First-principles data

Formula & Case & Functional & Remark & Result \\
\hline
polar o-phase (Pca21) Hf$_{0.5}$Zr$_{0.5}$O$_2$ (110) film with 8 layers of metal ions and vacuum on both sides & bare slab in a 2×1 supercell, with c as the polar axis and Hf planes alternating with Zr planes & one-shot HSE06 on r²SCAN+rVV10 orbitals and geometries & not checked against measurements; the k-mesh can miss a band edge & depth of the bulk conduction band minimum below the mean vacuum level of the two faces 1.08 eV \\
a free-standing (100) film of 5 cation layers cut from tetragonal (P42/nmc) HfO2 & indexed on a 3.6 × 3.6 × 5.2 Å cell, bare & one-shot HSE06 on r²SCAN+rVV10 orbitals and geometries & not checked against measurements; the k-mesh can miss a band edge & depth of the bulk conduction band minimum below the mean vacuum level of the two faces 0.55 eV \\
polar o-phase (Pca21) ZrO$_2$ (011) film with 6 layers of metal ions and vacuum on both sides & P along c, 1 F⁻ adsorbed on the P+ surface and 1 F substituting for O on the P− surface per 38 Å² & r²SCAN+rVV10 & not checked against measurements; the k-mesh can miss a band edge & electron affinity from the bulk CBM at the positive polar surface 4.08 eV; χ (bulk CBM, P⁻ surface) 2.22 eV \\